| Compound | Symmetry | System | Theory | Remark | Result |
|---|---|---|---|---|---|
| RuAl | Pm-3m | Bi migration by the vacancy mechanism, on Al's site, paired with a vacancy of Al, rich limits set by the pure elements or spontaneous vacancies, ignoring other compounds | PBEsol on r2SCAN geometries | the same calculation in r2SCAN missed its lab check; a structure wasn't relaxed in its final electronic state; an upper bound; the vacancy wasn't relaxed in its final electronic state; diffusion in real samples may be far faster | activation energy of diffusion with equilibrium vacancies (Ru-rich) 5.43 eV; activation energy of diffusion with equilibrium vacancies (Al-rich) 6.68 eV |
| stibnite Sb2S3 | Pnma | interstitial Co | r2SCAN+rVV10 with HSE06 band edges | a lower state may be missing; less sure for a partly filled d or f shell; a charge may not be stable; an unsure finite-size correction | transition level above valence band (-3/-5) 1.55 eV; transition level below conduction band (-3/-5) 0.28 eV |
| the aqueous cleavage of the Ge-N bond of GeF3-NHGe(OH)3 (a cluster model of the oxidised surface of a nitride of Ge) by HF with H3O⁺ | - | 3 further explicit waters, etchant at 1 mol/L, its parts already together, associative path | r2SCAN-D4/SMD//B3LYP-D4 | this method missed its lab check | Gibbs energy of the reactant complex relative to the separated reactants (25 °C) 29.7 kJ/mol; Gibbs energy of the first intermediate relative to the separated reactants (adduct, 25 °C) -4.3 kJ/mol; Gibbs energy of the second transition state relative to the separated reactants (3 H transfers, 25 °C) -0.2 kJ/mol; Gibbs energy of the second intermediate relative to the separated reactants (adduct, 25 °C) -27.4 kJ/mol; Gibbs energy of the third transition state relative to the separated reactants (Ge-F forms and 2 H transfers, 25 °C) -15.5 kJ/mol; Gibbs energy of the third intermediate relative to the separated reactants (adduct, 25 °C) -69.8 kJ/mol |
| the gas-phase oxygen transfer Ir(C2H4)(acac) + N2O → IrO(C2H4)(acac) + N2 | - | acac: acetylacetonate | transition-state theory with Eckart tunneling on r2SCAN-D4//ωB97X-D3(BJ) | the same calculation in ωB97M-V missed its lab check on rates; spin-contaminated; needs a change of spin, so may be far slower; strong spin-orbit coupling is left out; a far lower saddle may exist | log10 of the rate constant in cm³ molecule⁻¹ s⁻¹ (100 °C, singlet path, high-pressure limit) -9.5; log10 of the rate constant in cm³ molecule⁻¹ s⁻¹ (200 °C, singlet path, high-pressure limit) -9.9; log10 of the rate constant in cm³ molecule⁻¹ s⁻¹ (300 °C, singlet path, high-pressure limit) -10.4; log10 of the rate constant in cm³ molecule⁻¹ s⁻¹ (400 °C, singlet path, high-pressure limit) -10.8 |
| amorphous In-Zn oxide (In:Zn = 1:2) | - | In atom (bonded to 5 O; 3.40 Å from the defect) at interstitial H (charge -1; as H on metal; nearest metals Zn at 1.6 Å, Zn at 1.8 Å, Zn at 2.5 Å, In at 2.9 Å and Zn at 3.3 Å) | LAK on r2SCAN geometries | such values missed their lab check, which had only other elements; a learned potential made the glass; usually not the lowest form at this charge | quadrupole coupling C_Q of ¹¹⁵In 113 MHz |
| Zr2Al2O7 in the amorphous state | - | one Kr atom, at the migration bottleneck of one glass model, centred 0.89 Å from the nearest atom before gas insertion, tightest contact 2.59 Å from guest Kr to host O | transition-state theory on r2SCAN+rVV10 | not checked against measurements; a learned potential made the glass; bonds of the glass change; the gas only turns or shifts at the saddle; a lower path may be missing; uncertain by an order of magnitude or more; a real film may be far more permeable | log10 of the permeability in mol/(m s Pa) (that cell's, dilute gas, 25 °C) -121.1; log10 of the permeability in mol/(m s Pa) (that cell's, dilute gas, 200 °C) -81.7; log10 of the permeability in mol/(m s Pa) (that cell's, dilute gas, 400 °C) -61.8 |
| amorphous Al2O3 on amorphous In3GaZn2O8 | - | O atom (bonded to 2 Al at 1.70 to 1.72 Å with an angle of 145°; 2.6 Å from the defect's centre; 1.8 Å into the amorphous Al2O3 from the interface) at an O vacancy (charge 0; 0.6 Å into the amorphous In3GaZn2O8 from the interface) in a stack | PBEsol ΔSCF on HSE06 geometries | atoms' shifts narrowly missed their lab check; one small model of the interface | core-level O 1s binding-energy shift (relative to the mean line inside the amorphous Al2O3 without the defect) -1.07 eV; initial-state part of the O 1s shift (relative to the mean line inside the amorphous Al2O3 without the defect) -0.59 eV; final-state (screening) part of the O 1s shift (relative to the mean line inside the amorphous Al2O3 without the defect) -0.48 eV |
| pristine (001) facet of C54-type TiSi2 | - | surface Ti atom (bonded to H and 8 Si; level with the adsorbate-free surface's top heavy atom) beside intact adsorbed SiH3Cl, 0.64 nm⁻² coverage | PBEsol ΔSCF on r2SCAN+rVV10 geometries | its lab check passed, but had no case like this; the thin slab distorts; the surface is metastable, as it has a lower form; at best metastable, as a reacted form is lower | core-level Ti 2p3/2 binding-energy shift (relative to the substrate's own line) 0.53 eV |
| otherwise H-terminated Si(110) | - | reaction H2O(g) → OH* + H* (dissociative adsorption) at two top atoms that face each other across a trough (bare Si and bare Si), lateral cell area of 1.25 nm² | RPBE//r2SCAN+rVV10 | not checked against measurements | adsorption energy before reaction (negative if bound) 0.02 eV; reaction energy (from the separated reactants to the product) -2.39 eV |
| cyclo[CCH2CH2CHCHCH2CH2CH] adsorbed on Al/Cu-terminated θ-CuAl2(101) | - | - | rev-vdW-DF2 | this method missed its lab check | formation energy (against CH4(g) and H2(g)) 7.67 eV |
| chlorinated rutile TiO2(110), with 2.6 terminal Cl and 2.6 bridging Cl per nm² | - | surface Ti atom (bonded to 5 O, and to F of the adsorbate; 2.2 Å below the adsorbate-free surface's top heavy atom) beside reacted F2 (split into 2 × F (on Ti)), 0.87 nm⁻² coverage | HSE06 ΔSCF on r2SCAN+rVV10 geometries | its lab check passed, but had no case like this; the substrate's Ti line converged slowly; other products may be lower; less sure, as electrons probably drifted into a level that the hole pulls down; less sure for a transition metal in a compound | core-level Ti 2p3/2 binding-energy shift (relative to the substrate's own line) 0.43 eV |
| V2N | P-31m, No. 162 | Mg_i diffusion | optB86b-vdW on r2SCAN geometries | not checked against measurements | migration barrier (in all three dimensions) 0.95 eV; solution energy at the highest saddle (against bulk Mg) 7.41 eV; energy of the true interstitial above the lowest form, where it takes a host atom's site 0.21 eV; migration barrier as a true interstitial, never resting on a host atom's site 0.74 eV |
| reaction I2* → 2 I* on Si-terminated MnP-type RhSi(011) (axes b < a < c) precovered with 8.8 Cl per nm² | - | lateral cell area: 1.58 nm² | rev-vdW-DF2 | this method missed its lab check on clean surfaces' barriers; the saddle has no imaginary mode on a rigid slab; any barrier to entering the layer is left out | energy of the transition state relative to the gas-phase reactant -0.18 eV |
| 4H-SiC | P6_3mc, No. 186 | substitutional rhenium impurity at the silicon site (Re_Si), 4H polytype, charge 0, spin 1/2, on the hexagonal site of Si, about Cs symmetry, nucleus: Re with 4 C at 2.00 to 2.01 Å, part of the defect and with the most spin | HSE06 | transition-metal guests' couplings missed their lab check; a mean over unlike nuclei or directions; the orbital term is left out, and may be large | axial ¹⁸⁷Re hyperfine coupling b (A∥ = a + 2b) 175 MHz |
| amorphous InGaZnO_x (In/Ga/Zn molar ratio 2/1/1) | - | O atom (bonded to 2 In, 1 Ga and 1 Zn; 2.74 Å from the defect) at an O vacancy holding one H (charge +1; as H on metal; the missing O was bonded to 1 In and 2 Ga; nearest metals Ga at 1.7 Å, Ga at 2.2 Å, In at 2.3 Å, In at 3.0 Å and Zn at 3.4 Å) | LAK on r2SCAN geometries | such values missed their lab check; a learned potential made the glass | quadrupole coupling C_Q of ¹⁷O -1.84 MHz |
| clean InAs(001) β2(2×4) | - | reaction GaCl3(g) → GaCl2* + Cl* (dissociative adsorption) at the two atoms of one dimer (bare As and bare As), dimer of the uppermost layer, lateral cell area of 2.96 nm² | r2SCAN+rVV10 | - | length of the new Ga-As bond in the product 2.37 Å; length of the new Cl-As bond in the product 2.31 Å |
| YAl3N4 | Cm, No. 8 | substitutional lithium impurity at the aluminum site (Li_Al), ordered compound, not a random alloy, Wyckoff site 2a, 4 × N at d_avg = 1.95 Å, Δμi = 0 for every element i (relative to the pure element) | r2SCAN with HSE06 band edges | not checked against measurements | formation energy with Fermi level in mid gap 3.68 eV; most stable charge with Fermi level in mid gap -2 e |
| clean Mo(110) | - | W atom (bonded to 4 N, and to Mo of the surface) of intact adsorbed W(NtBu)2(NMe2)2, 0.65 nm⁻² coverage | r2SCAN+rVV10 | partly dissociated, with a bond stretched by over 18%; at best metastable, as a reacted form is lower | shortest bond length W-N 1.96 Å; longest bond length W-N 2.47 Å; bond length W-Mo (to the surface) 2.67 Å; height above the adsorbate-free surface's top heavy atom 2.3 Å |
| HCHO* dissociation into CH2* + O* on the Ru(0001) surface at an acac coverage of 2.5 nm⁻² | - | 1.59 nm² cell, acac: acetylacetonate | RPBE//rev-vdW-DF2 | the barrier may be too high, as the path starts above the reactants' lowest state | activation barrier from the adsorbed reactant 0.94 eV; reverse activation barrier from the separately adsorbed products 1.95 eV |
| Ni in the Cu (fcc) Σ7 (111) twist grain boundary | - | sitting substitutionally on Cu positions, solute excess counted as 2.58 solute atoms per nm² | r²SCAN | the solute's site lies off the boundary plane; the solute changed the boundary's structure | shortest Ni-Cu distance 2.47 Å; Bader charge of the Ni solute -0.08 e; expansion normal to the boundary, relative to the clean one -0.02 Å |
| amorphous Ga-Zn oxide (Ga:Zn = 1:2) | - | Ga atom (bonded to 4 O; 3.42 Å from the defect) at interstitial H (charge -1; as H on metal; nearest metals Zn at 1.6 Å, Zn at 1.8 Å, Ga at 3.2 Å, Ga at 3.4 Å and Zn at 3.5 Å) | r²SCAN | not checked against measurements; a learned potential made the glass; usually not the lowest form at this charge; includes a lasting rearrangement of the glass; without the cell's charged background, about 0.2 eV higher per unit of positive charge; with the core hole its sign may differ | initial-state Ga 1s binding-energy shift (relative to its element's mean in the defect-free film) 0.04 eV; initial-state Ga 1s binding-energy shift (relative to the same atom without the defect) 0.02 eV |
| reaction H2* → 2 H* on Al/Ni-terminated NiAl(110) precovered with 8.5 CH3 per nm² | - | lateral cell area: 0.94 nm² | optB88-vdW//rev-vdW-DF2 | the same calculation in rev-vdW-DF2 missed its lab check on clean surfaces' barriers; DFT didn't follow the whole path | activation barrier from the adsorbed reactant 0.93 eV; reverse activation barrier from the separately adsorbed products 1.20 eV; energy of the transition state relative to the gas-phase reactant 0.86 eV |
| SiO2/Si(001) structure after nitridation | - | added O atom (bonded to 2 Si at 1.62 to 1.64 Å with an angle of 155°; 0.9 Å into the Si from the interface) at a regular Si-Si bond with added O (charge 0; 1.1 Å into the Si from the interface) in a stack | HSE06 ΔSCF | atoms' shifts narrowly missed their lab check; one small model of the interface; includes this model's interface dipole | core-level O 1s binding-energy shift (relative to the mean line inside the amorphous SiO2 without the defect) -1.41 eV |
| HfO2/N-incorporated SiO2 on (001) silicon | - | Hf atom (bonded to 5 O at 1.89 to 2.25 Å; 3.3 Å into the amorphous HfO2 from the SiO2/HfO2 interface nearest the channel's lower face) in a stack | HSE06 | one small model of the interface | intrinsic-atomic-orbital (IAO) charge of Hf (ground state) 1.58 e |
| Ga vacancy near the pseudomorphic Al0.25Ga0.75N/GaN(0001) interface | - | 6.1 Å into the Al0.25Ga0.75N from interface 2, the N face, (000-1), of GaN against Al0.25Ga0.75N, at a site bonded to 4 N, Fermi level at the VBM of GaN, against α-Ga | HISS | one site in one model; the defect moves or rebonds away from this site; includes a wider rearrangement of the stack; not converged with the cell's size; a hybrid's energy for a metal is a doubtful reference; not checked against measurements | formation energy (charge +4) 4.84 eV; formation energy (charge +3) 5.24 eV |
| the reaction Rh(MeCp)(chd)* → Rh(cyclo[CH2CHCHCHCHCH])(MeCp)* + H* on Rh(111) precovered with 10.2 H per nm² | - | 1.57 nm² cell, chd: 1,3-cyclohexadiene | harmonic transition-state theory on r2SCAN+rVV10//rev-vdW-DF2 | the same calculation in rev-vdW-DF2 missed its lab check on clean surfaces' barriers; the slab's lower magnetic state isn't used; may be too fast, as any rise to the separated fragments isn't counted | log10 of the forward rate constant in s⁻¹ (200 °C) 5.6; log10 of the forward rate constant in s⁻¹ (300 °C) 6.8; log10 of the forward rate constant in s⁻¹ (400 °C) 7.7 |
| hydrogen-terminated germanium (111) with one Ge-H bond per top-layer atom | - | etch step (*Ge)GeF3 + HF(g) + H2O(g) → *GeH + GeF4(g) + H2O(g) (HF breaking the last Ge-Ge back bond, with H2O as the proton's relay; once the site has reacted with 2 HF), 1.25 nm² slab model | r2SCAN+rVV10 | may include the relief of strain in an etched pit; other bonds change too; the product probably lies well above its usual form | length of the new Ge-H bond in the product 1.81 Å |
| bare AlN(10-10) slab | - | etch step *Al + *NH2 + HBr(g) → *Al-Br + NH3(g) (HBr turning NH2 into NH3; once the site has reacted with 2 HBr), 0.93 nm² slab model | r2SCAN+rVV10 | - | highest occupied level of the slab (before the step, relative to vacuum) -6.79 eV; lowest unoccupied level of the slab (before the step, relative to vacuum) -3.58 eV; highest occupied level of the slab (after the step, with any gaseous product gone, relative to vacuum) -6.30 eV; lowest unoccupied level of the slab (after the step, with any gaseous product gone, relative to vacuum) -3.42 eV |
| copper interfacial diffusion at the coincidence-lattice interface of Ru(0001) against N-terminated TiN(111) | - | surface cell ratio 16:13, misorientation 13.9°, ε1 = 0.3% and ε2 = 0.3% in TiN | PBEsol | the same calculation in r2SCAN missed its lab check; an idealized interface; not relaxed in its magnetic state | segregation energy from its most stable site in bulk Ru (negative if bound) -0.72 eV |
| CaMgSi2O6 in the amorphous state | - | one H2O molecule | transition-state theory on r2SCAN+rVV10 | not checked against measurements; a learned potential made the glass; for the intact gas, which may also react with the glass; uncertain by an order of magnitude or more; a real film may be far more permeable; in some cells the gas reacts beyond the saddle, or a lower path may be missing, or one of the path's saddles is unconfirmed, so the barrier may be too low | log10 of the permeability in mol/(m s Pa) (dilute gas, 200 °C, median over 5 cells) -20.2; log10 of the permeability in mol/(m s Pa) (dilute gas, 400 °C, median over 5 cells) -19.0; log10 of the permeability in mol/(m s Pa) (dilute gas, 900 °C, median over 5 cells) -17.7 |
| MgZnO2 | Pmc2_1, No. 26 | substitutional gadolinium impurity at the zinc site (Gd_Zn), atomically ordered alloy | DD-RSH-CAM + a hydrogenic model with r2SCAN's band mass | the host's gap may be too wide; this method missed its lab check; 4f levels left out | transition level above valence band (+1/0) 5.65 eV; transition level below conduction band (+1/0) 0.08 eV |
| Mo3Si | Pm-3n | K migration by the vacancy mechanism, on Mo's site, paired with a vacancy of Mo | optB86b-vdW on r2SCAN geometries | not checked against measurements | solute-vacancy binding energy (positive if they attract) 2.15 eV |